Calculations on MgSnO2 (space group Imma) (-2.4% uniaxial strain along [010]) with HSE06@PBE yield a computed bandgap energy of 2.23 eV.

Calculations on monoclinic Ir3Fe3AsP2 (space group Pm) with LDA yield a computed bandgap energy of 0.00 eV.

With r²SCAN, we obtain for tetragonal Ti3ZrO8 (space group P-4m2) ((110) biaxial strain, ε = -1.2%) an energy relative to the unstrained structure of 2.583 meV atom⁻¹ and a mean in-plane stress σ∥ (positive = tensile) of -2.643 GPa.

With WC, we obtain for tetragonal AlNiRuTi (space group P4mm) an electronic DOS in a window of about ±0.2 eV centered on the Fermi energy of 0.377 states/eV per atom.

Calculations on rhombohedral RuTiO3 (space group R3c) (+1% strain applied along the [0001] axis) with r²SCAN yield an energy relative to the unstrained structure of 0.410 meV atom⁻¹ and a σ_uniaxial (tensile > 0) of 1.255 GPa.

Calculations on cubic Ni3Eu3Sb4 (space group I-43d) with PBE+U yield a lattice parameter a of 9.790 Å.

Calculations on tetragonal AgNd2LiSb4 (space group P-4m2) with GGA-PBE yield a magnetic moment per atom of 0.79 Bohr magnetons per atom.

Calculations on monoclinic Ti2ZrHfO8 (space group Cm) with r²SCAN (remark: doubtful: it includes the strain energy of another functional's geometry) yield a ΔHf of -3.57 eV atom⁻¹.

With MACE-MPA-0 (machine-learned potential), we obtain for cubic Cr4AlLiS8 (space group F-43m) a lowest ω_opt(Γ) (< 0 if imaginary) of 112.7 1/cm.

Calculations on orthorhombic Zr4CN3 (space group Cmmm) (+2% strain applied along the [001] axis) with SCAN yield an electronic DOS in a window of about ±0.2 eV centered on the Fermi energy of 0.281 states/eV per atom.

With GGA-PBEsol, we obtain for trigonal AlGaN2 (space group P3m1) ((0001) biaxial strain, ε = +2%) an energy relative to the unstrained structure of 11.44 meV atom⁻¹ and a mean in-plane stress σ∥ (positive = tensile) of 8.259 GPa.

In experiments on TiN (Fm-3m), the formation enthalpy is -338.1 kJ/mol (cubic, 298 K). With r²SCAN, we obtain for delta-TiN a ΔHf of -1.92 eV atom⁻¹.

Calculations on trigonal GeSi3 (space group P3m1) ((0001) biaxial strain, ε = +1.2%) with GFN1-xTB (tight binding) yield an energy relative to the unstrained structure of 3.479 meV atom⁻¹ and a mean in-plane stress σ∥ (positive = tensile) of 2.007 GPa.

Experiment gives Ni (fcc, Fm-3m) at ambient pressure a saturation moment per atom of 0.604 μB. Calculations on cubic Ni (space group Fm-3m) (external pressure of 12 GPa) with r²SCAN yield a magnetic moment per atom of 0.69 Bohr magnetons per atom.

With SevenNet-0 (machine-learned potential), we obtain for monoclinic Ta5HfC6 (space group C2/m) a volume per atom of 11.4 Å^3/atom.

Calculations on cubic Sn5Ge3 (space group P-43m) ((001) biaxial strain, ε = -1.2%) with LAK yield an electronic DOS in a window of about ±0.2 eV centered on the Fermi energy of 0.010 states/eV per atom.